First-principles data

| crystal | symmetry | system | theory | remark | mean outward shift of the defect site's first shell of neighbours [Å] | largest shift of a host atom [Å] |
|---|---|---|---|---|---|---|
| CoCN2 | P63/mmc | neutral N-on-C antisite, 32-atom cell | r²SCAN | - | -0.002 | 0.086 |
| Ni2CoTi2Si10 | R-3m | neutral Vac_Si (next to 1 Co, 3 Ni and 6 Si), 45-atom cell | r²SCAN | - | -0.019 | 0.045 |
| VNi14Ge | P4/mmm | neutral Ge-on-Ni antisite (site 4 of 5), 32-atom cell | r²SCAN | doubtful | 0.025 | 0.153 |
| KLuO2 | R-3m | neutral O vacancy, 28-atom cell | r²SCAN | - | 0.047 | 0.075 |
| ordered ZnS0.375Te0.625 | Pm | neutral Vac_Zn (site 5 of 8), 32-atom cell | r²SCAN | - | -0.073 | 0.187 |
| SnTiS4 | P-3m1 | neutral Vac_S (site 4 of 4), 36-atom cell | r2SCAN+D3(BJ) | - | 0.353 | 0.375 |
| BaCa3Al8 | R3m | neutral Ba-on-Ca antisite (next to 12 Al, 3 Ba and 1 Ca), 48-atom cell | r²SCAN | - | 0.042 | 0.069 |
| Ga4PAs2Sb | Amm2 | neutral As vacancy, 32-atom cell | r²SCAN | - | -0.197 | 1.035 |
| AlMoV6 | Pm-3 | neutral Va_Al, 32-atom cell | r²SCAN | - | -0.006 | 0.020 |
| GaAgLa4 | P4/mcc | neutral Ga_La, 24-atom cell | r²SCAN | - | -0.077 | 0.398 |
| SnTiHfS6 | Cm | neutral Vac_S (next to 1 Sn and 2 Ti), 27-atom cell | r2SCAN+D3(BJ) | - | 0.225 | 0.518 |
| SnAg2SbTe4 | P2/m | neutral Te_Sb, 32-atom cell | r²SCAN | - | 0.030 | 0.035 |
| ZrMnNa2Se4 | P2/m | neutral Zr_Mn, 32-atom cell | r²SCAN | not the ground state | -0.007 | 0.064 |
| Ga2Na2GeSe6 | Fdd2 | neutral Vac_Na, 44-atom cell | HSE | - | -0.386 | 0.923 |
| ordered Sn0.25Ge0.625Si0.125 | Pmm2 | neutral Si_Ge (site 3 of 5), 32-atom cell | r²SCAN | - | -0.042 | 0.043 |
| CsSnF3 | Pnma | neutral F vacancy (site 1 of 3), 40-atom cell | r²SCAN | - | -0.027 | 0.117 |
| ordered Cs0.5Rb0.5H | Cmmm | neutral Cs_Rb, under +1.2% of biaxial strain in the (110) plane, 32-atom cell | GGA-PBEsol | - | 0.048 | 0.051 |
| Zr4C2SbAs | P-6m2 | neutral Zr_As, 32-atom cell | r²SCAN | - | 0.134 | 0.237 |
| NiRh3B2 | C2/m | neutral Vac_B (6-fold site), 36-atom cell | r²SCAN | - | -0.050 | 0.146 |
| CrTi2N3 | P-3m1 | neutral Vac_N (site 2 of 3), 48-atom cell | r²SCAN | - | 0.030 | 0.048 |
| Ga5In2As6Sb | R3m | neutral Ga_As (site 4 of 6), 42-atom cell | r²SCAN | - | -0.030 | 0.043 |
| Al2InSb3 | Pm | neutral In_Sb (site 3 of 6), 48-atom cell | r²SCAN | - | 0.000 | 0.090 |
| ULi3O4 | I4/mmm | neutral Vac_U, 40-atom cell | GGA-PBEsol | - | 0.241 | 0.370 |
| IrGe2 | Fm-3m | neutral Vac_Ge, 24-atom cell | r²SCAN | - | 0.103 | 0.103 |